DFT results

Task: estimate the PBEsol on HSE06 bands + SOC result for tetragonal Mg2SSe (#115).
Answer: isotropic average of the electron mobility at room temperature 239.6 cm² V⁻¹ s⁻¹, μe in the basal plane at room temperature 237.4 cm² V⁻¹ s⁻¹, 300 K electron mobility along the crystallographic c-axis 244.1 cm² V⁻¹ s⁻¹, hole mobility at room temperature averaged over x, y and z 14.34 cm² V⁻¹ s⁻¹, mobility of holes parallel to the basal plane at room temperature 16.98 cm² V⁻¹ s⁻¹ and hole mobility μh along [001] at room temperature 9.042 cm² V⁻¹ s⁻¹

Task: estimate the PBEsol on HSE06 bands + SOC result for trigonal Sc2InN3 (#164) ((0001) biaxial strain, ε = -2.4%).
Answer: isotropic average of the electron mobility at room temperature 257.8 cm² V⁻¹ s⁻¹, μn (∥ strain plane, avg., 300 K) 275.8 cm² V⁻¹ s⁻¹, electron drift mobility at room temperature, perpendicular to the strain plane 221.8 cm² V⁻¹ s⁻¹, hole mobility at room temperature averaged over x, y and z 285.3 cm² V⁻¹ s⁻¹, mean mobility of holes parallel to the strained plane at room temperature 360.3 cm² V⁻¹ s⁻¹ and μp normal to the strained plane at room temperature 135.3 cm² V⁻¹ s⁻¹

Task: estimate the PBEsol on HSE06 bands + SOC result for trigonal GaAl2PAs2 (#156) ((0001) biaxial strain, ε = +1.2%).
Answer: isotropic average of the electron mobility at room temperature 325.0 cm² V⁻¹ s⁻¹, μn (∥ strain plane, avg., 300 K) 353.4 cm² V⁻¹ s⁻¹, electron drift mobility at room temperature, perpendicular to the strain plane 268.2 cm² V⁻¹ s⁻¹, hole mobility at room temperature averaged over x, y and z 232.2 cm² V⁻¹ s⁻¹, mean mobility of holes parallel to the strained plane at room temperature 298.6 cm² V⁻¹ s⁻¹ and μp normal to the strained plane at room temperature 99.30 cm² V⁻¹ s⁻¹

Q: What does PBEsol on HSE06 bands + SOC give for AlB2N3 (Imm2) (at 20 GPa)?
A: The isotropic average of the electron mobility at room temperature is 646.0 cm² V⁻¹ s⁻¹ and the hole mobility at room temperature averaged over x, y and z is 134.7 cm² V⁻¹ s⁻¹.

Task: estimate the PBEsol on HSE06 bands + SOC result for rhombohedral boron monoselenide (BSe) (#166).
Answer: isotropic average of the electron mobility at room temperature 472.8 cm² V⁻¹ s⁻¹, μe in the basal plane at room temperature 514.8 cm² V⁻¹ s⁻¹, 300 K electron mobility along the crystallographic c-axis 388.8 cm² V⁻¹ s⁻¹, μn (∥ strain plane, avg., 300 K) 514.8 cm² V⁻¹ s⁻¹, electron drift mobility at room temperature, perpendicular to the strain plane 388.8 cm² V⁻¹ s⁻¹ and mobility of holes parallel to the basal plane at room temperature 189.0 cm² V⁻¹ s⁻¹

Task: estimate the PBEsol on HSE06 bands + SOC result for tetragonal Sn2GeSi (#115) (pressurized to 8 GPa) (remark: doubtful).
Answer: isotropic average of the electron mobility at room temperature 1239 cm² V⁻¹ s⁻¹ and μe in the basal plane at room temperature 823.8 cm² V⁻¹ s⁻¹

Q: What does PBEsol on HSE06 bands + SOC give for rhombohedral MgZnO2 (#160) ((10-10) biaxial strain, ε = +3.6%)?
A: The isotropic average of the electron mobility at room temperature is 234.7 cm² V⁻¹ s⁻¹, the μn (∥ strain plane, avg., 300 K) is 245.7 cm² V⁻¹ s⁻¹ and the electron drift mobility at room temperature, perpendicular to the strain plane is 212.6 cm² V⁻¹ s⁻¹.

Task: estimate the PBEsol on HSE06 bands + SOC result for B1 zinc(II) oxide (uniaxial strain ∥ [001]: +0.75%).
Answer: isotropic average of the electron mobility at room temperature 392.9 cm² V⁻¹ s⁻¹, longitudinal electron mobility (parallel to stress, 300 K) 387.4 cm² V⁻¹ s⁻¹ and average μe perpendicular to the stress direction at room temperature 395.6 cm² V⁻¹ s⁻¹
As measured, unstrained ZnO (adamantine, P63mc) has an electron mobility of 200 cm²/(V s) (300 K, Hall mobility).

Task: estimate the PBEsol on HSE06 bands + SOC result for BTe (R-3m).
Answer: isotropic average of the electron mobility at room temperature 479.4 cm² V⁻¹ s⁻¹, μe in the basal plane at room temperature 621.5 cm² V⁻¹ s⁻¹, 300 K electron mobility along the crystallographic c-axis 195.4 cm² V⁻¹ s⁻¹, hole mobility at room temperature averaged over x, y and z 567.2 cm² V⁻¹ s⁻¹, mobility of holes parallel to the basal plane at room temperature 567.9 cm² V⁻¹ s⁻¹ and hole mobility μh along [001] at room temperature 566.0 cm² V⁻¹ s⁻¹

Q: What does PBEsol on HSE06 bands + SOC give for orthorhombic GeSiO4 (#65)?
A: The isotropic average of the electron mobility at room temperature is 350.5 cm² V⁻¹ s⁻¹, the μn (∥ strain plane, avg., 300 K) is 312.4 cm² V⁻¹ s⁻¹ and the electron drift mobility at room temperature, perpendicular to the strain plane is 426.7 cm² V⁻¹ s⁻¹.

Q: What does PBEsol on HSE06 bands + SOC give for orthorhombic AlBNP (#26)?
A: The isotropic average of the electron mobility at room temperature is 105.0 cm² V⁻¹ s⁻¹ and the hole mobility at room temperature averaged over x, y and z is 144.3 cm² V⁻¹ s⁻¹.

Task: estimate the PBEsol on HSE06 bands + SOC result for tetragonal InGaN2 (#122).
Answer: isotropic average of the electron mobility at room temperature 2211 cm² V⁻¹ s⁻¹, μe in the basal plane at room temperature 2272 cm² V⁻¹ s⁻¹, 300 K electron mobility along the crystallographic c-axis 2089 cm² V⁻¹ s⁻¹, μn (∥ strain plane, avg., 300 K) 2272 cm² V⁻¹ s⁻¹, electron drift mobility at room temperature, perpendicular to the strain plane 2089 cm² V⁻¹ s⁻¹ and hole mobility at room temperature averaged over x, y and z 68.90 cm² V⁻¹ s⁻¹

Task: estimate the PBEsol on HSE06 bands + SOC result for GaAlB2N4 (Cm) (-1.6% biaxial strain in the (100) plane).
Answer: isotropic average of the electron mobility at room temperature 67.51 cm² V⁻¹ s⁻¹, μn (∥ strain plane, avg., 300 K) 83.39 cm² V⁻¹ s⁻¹, electron drift mobility at room temperature, perpendicular to the strain plane 35.74 cm² V⁻¹ s⁻¹, hole mobility at room temperature averaged over x, y and z 76.06 cm² V⁻¹ s⁻¹, mean mobility of holes parallel to the strained plane at room temperature 100.6 cm² V⁻¹ s⁻¹ and μp normal to the strained plane at room temperature 27.04 cm² V⁻¹ s⁻¹

Task: estimate the PBEsol on HSE06 bands + SOC result for KGeP (R3m).
Answer: isotropic average of the electron mobility at room temperature 173.5 cm² V⁻¹ s⁻¹, μe in the basal plane at room temperature 218.4 cm² V⁻¹ s⁻¹, 300 K electron mobility along the crystallographic c-axis 83.56 cm² V⁻¹ s⁻¹, hole mobility at room temperature averaged over x, y and z 70.02 cm² V⁻¹ s⁻¹, mobility of holes parallel to the basal plane at room temperature 18.50 cm² V⁻¹ s⁻¹ and hole mobility μh along [001] at room temperature 173.1 cm² V⁻¹ s⁻¹

Task: estimate the PBEsol on HSE06 bands + SOC result for tetragonal BaSrTe2 (#123) (uniaxial strain ∥ [001]: +1%).
Answer: isotropic average of the electron mobility at room temperature 50.27 cm² V⁻¹ s⁻¹, longitudinal electron mobility (parallel to stress, 300 K) 44.87 cm² V⁻¹ s⁻¹ and average μe perpendicular to the stress direction at room temperature 52.97 cm² V⁻¹ s⁻¹

Task: estimate the PBEsol on HSE06 bands + SOC result for NaLiSe (F-43m).
Answer: isotropic average of the electron mobility at room temperature 77.01 cm² V⁻¹ s⁻¹

Task: estimate the PBEsol on HSE06 bands + SOC result for AlB3N4 (Cm) (+1.6% uniaxial strain along [100]) (remark: doubtful).
Answer: isotropic average of the electron mobility at room temperature 53.60 cm² V⁻¹ s⁻¹ and average μe perpendicular to the stress direction at room temperature 49.25 cm² V⁻¹ s⁻¹

Q: What does PBEsol on HSE06 bands + SOC give for tetragonal B2NP (#122) ((001) biaxial strain, ε = -3.6%)?
A: The isotropic average of the electron mobility at room temperature is 1090 cm² V⁻¹ s⁻¹, the electron drift mobility at room temperature, perpendicular to the strain plane is 1590 cm² V⁻¹ s⁻¹, the hole mobility at room temperature averaged over x, y and z is 308.6 cm² V⁻¹ s⁻¹ and the mean mobility of holes parallel to the strained plane at room temperature is 286.5 cm² V⁻¹ s⁻¹.

Q: What does PBEsol on HSE06 bands + SOC give for tetragonal Ge2Si (#119) (strained +1.5% in shear between [001] and [110]) (remark: doubtful)?
A: The isotropic average of the electron mobility at room temperature is 889.6 cm² V⁻¹ s⁻¹.

Task: estimate the PBEsol on HSE06 bands + SOC result for rhombohedral NaLi2As (#160).
Answer: isotropic average of the electron mobility at room temperature 276.3 cm² V⁻¹ s⁻¹, μe in the basal plane at room temperature 238.7 cm² V⁻¹ s⁻¹, 300 K electron mobility along the crystallographic c-axis 351.5 cm² V⁻¹ s⁻¹, hole mobility at room temperature averaged over x, y and z 33.28 cm² V⁻¹ s⁻¹, mobility of holes parallel to the basal plane at room temperature 49.68 cm² V⁻¹ s⁻¹ and hole mobility μh along [001] at room temperature 0.482 cm² V⁻¹ s⁻¹

Task: estimate the PBEsol on HSE06 bands + SOC result for tetragonal SiS2 (I-42d).
Answer: isotropic average of the electron mobility at room temperature 130.8 cm² V⁻¹ s⁻¹, μe in the basal plane at room temperature 119.2 cm² V⁻¹ s⁻¹, 300 K electron mobility along the crystallographic c-axis 154.1 cm² V⁻¹ s⁻¹, longitudinal electron mobility (parallel to stress, 300 K) 119.2 cm² V⁻¹ s⁻¹, average μe perpendicular to the stress direction at room temperature 136.7 cm² V⁻¹ s⁻¹ and hole mobility at room temperature averaged over x, y and z 23.15 cm² V⁻¹ s⁻¹

Task: estimate the PBEsol on HSE06 bands + SOC result for trigonal YAlN2 (#156) (uniaxial strain ∥ [1-100]: +1.5%).
Answer: isotropic average of the electron mobility at room temperature 371.8 cm² V⁻¹ s⁻¹, longitudinal electron mobility (parallel to stress, 300 K) 410.7 cm² V⁻¹ s⁻¹ and average μe perpendicular to the stress direction at room temperature 352.4 cm² V⁻¹ s⁻¹

Q: What does PBEsol on HSE06 bands + SOC give for trigonal RbInAsH (#156)?
A: The isotropic average of the electron mobility at room temperature is 790.9 cm² V⁻¹ s⁻¹, the μe in the basal plane at room temperature is 1058 cm² V⁻¹ s⁻¹, the 300 K electron mobility along the crystallographic c-axis is 256.4 cm² V⁻¹ s⁻¹, the hole mobility at room temperature averaged over x, y and z is 85.67 cm² V⁻¹ s⁻¹, the mobility of holes parallel to the basal plane at room temperature is 127.8 cm² V⁻¹ s⁻¹ and the hole mobility μh along [001] at room temperature is 1.436 cm² V⁻¹ s⁻¹.

Q: What does PBEsol on HSE06 bands + SOC give for rhombohedral ScGaN2 (#166) (remark: doubtful: the k-mesh, or the interpolation on it, may be too coarse)?
A: The isotropic average of the electron mobility at room temperature is 259.0 cm² V⁻¹ s⁻¹, the μe in the basal plane at room temperature is 249.7 cm² V⁻¹ s⁻¹, the 300 K electron mobility along the crystallographic c-axis is 277.5 cm² V⁻¹ s⁻¹, the longitudinal electron mobility (parallel to stress, 300 K) is 249.7 cm² V⁻¹ s⁻¹, the average μe perpendicular to the stress direction at room temperature is 263.6 cm² V⁻¹ s⁻¹ and the hole mobility at room temperature averaged over x, y and z is 110.0 cm² V⁻¹ s⁻¹.

Q: What does PBEsol on HSE06 bands + SOC give for orthorhombic K2PtTe2 (#71)?
A: The isotropic average of the electron mobility at room temperature is 34.07 cm² V⁻¹ s⁻¹.

Task: estimate the PBEsol on HSE06 bands + SOC result for orthorhombic AlBN2 (#26) ((001) biaxial strain, ε = -1%).
Answer: isotropic average of the electron mobility at room temperature 99.69 cm² V⁻¹ s⁻¹, μn (∥ strain plane, avg., 300 K) 134.0 cm² V⁻¹ s⁻¹, electron drift mobility at room temperature, perpendicular to the strain plane 30.98 cm² V⁻¹ s⁻¹, hole mobility at room temperature averaged over x, y and z 66.05 cm² V⁻¹ s⁻¹, mean mobility of holes parallel to the strained plane at room temperature 86.42 cm² V⁻¹ s⁻¹ and μp normal to the strained plane at room temperature 25.31 cm² V⁻¹ s⁻¹

Q: What does PBEsol on HSE06 bands + SOC give for GeSi3 (Pmma) (remark: doubtful)?
A: The isotropic average of the electron mobility at room temperature is 962.7 cm² V⁻¹ s⁻¹, the longitudinal electron mobility (parallel to stress, 300 K) is 1482 cm² V⁻¹ s⁻¹, the average μe perpendicular to the stress direction at room temperature is 703.0 cm² V⁻¹ s⁻¹, the hole mobility at room temperature averaged over x, y and z is 1437 cm² V⁻¹ s⁻¹, the μh along the stress axis at room temperature is 2449 cm² V⁻¹ s⁻¹ and the average μh normal to the stress axis at room temperature is 931.1 cm² V⁻¹ s⁻¹.

Q: What does PBEsol on HSE06 bands + SOC give for monoclinic Mg2HfZrN4 (#10) ((010) biaxial strain, ε = +1.2%)?
A: The isotropic average of the electron mobility at room temperature is 230.9 cm² V⁻¹ s⁻¹, the μn (∥ strain plane, avg., 300 K) is 225.1 cm² V⁻¹ s⁻¹, the electron drift mobility at room temperature, perpendicular to the strain plane is 242.6 cm² V⁻¹ s⁻¹, the hole mobility at room temperature averaged over x, y and z is 100.9 cm² V⁻¹ s⁻¹, the mean mobility of holes parallel to the strained plane at room temperature is 65.18 cm² V⁻¹ s⁻¹ and the μp normal to the strained plane at room temperature is 172.3 cm² V⁻¹ s⁻¹.

Task: estimate the PBEsol on HSE06 bands + SOC result for tetragonal ScGa2AlN4 (#111) ((100) biaxial strain, ε = -2.4%).
Answer: isotropic average of the electron mobility at room temperature 866.4 cm² V⁻¹ s⁻¹, μn (∥ strain plane, avg., 300 K) 829.1 cm² V⁻¹ s⁻¹ and electron drift mobility at room temperature, perpendicular to the strain plane 941.0 cm² V⁻¹ s⁻¹

Q: What does PBEsol on HSE06 bands + SOC give for rhombohedral Sr2AuP (#160)?
A: The isotropic average of the electron mobility at room temperature is 113.5 cm² V⁻¹ s⁻¹, the μe in the basal plane at room temperature is 127.1 cm² V⁻¹ s⁻¹ and the 300 K electron mobility along the crystallographic c-axis is 86.44 cm² V⁻¹ s⁻¹.

Q: What does PBEsol on HSE06 bands + SOC give for c-boron arsenide?
A: The isotropic average of the electron mobility at room temperature is 1521 cm² V⁻¹ s⁻¹, the longitudinal electron mobility (parallel to stress, 300 K) is 1521 cm² V⁻¹ s⁻¹, the average μe perpendicular to the stress direction at room temperature is 1521 cm² V⁻¹ s⁻¹, the hole mobility at room temperature averaged over x, y and z is 2387 cm² V⁻¹ s⁻¹, the μh along the stress axis at room temperature is 2387 cm² V⁻¹ s⁻¹ and the average μh normal to the stress axis at room temperature is 2387 cm² V⁻¹ s⁻¹.

Q: What does PBEsol on HSE06 bands + SOC give for tetragonal Ga3AlN4 (#121) (uniaxial strain ∥ [001]: -4.5%)?
A: The isotropic average of the electron mobility at room temperature is 1161 cm² V⁻¹ s⁻¹, the longitudinal electron mobility (parallel to stress, 300 K) is 1098 cm² V⁻¹ s⁻¹ and the average μe perpendicular to the stress direction at room temperature is 1193 cm² V⁻¹ s⁻¹.
In the lab, Al0.25Ga0.75N (alloy, amorphous) shows an electron mobility of 63.1 cm²/(V s) (film, 4.6e+10 carriers per cm³, Hall mobility, undoped, pulsed laser deposited).